Calculated properties

| crystal | space group | case | method | ΔE_f [eV per atom] |
|---|---|---|---|---|
| rock-salt YTe | Fm-3m | - | r²SCAN+rVV10 | -1.54 |
| β-protactinium trihydride | - | - | DFT-r2SCAN | -0.41 |
| CdSn(As0.1P0.9)2 | I-42d | randomly mixed alloy | r²SCAN+rVV10 | -0.16 |
| WNiB | I4/mcm | randomly mixed alloy | DFT-r2SCAN | -0.13 |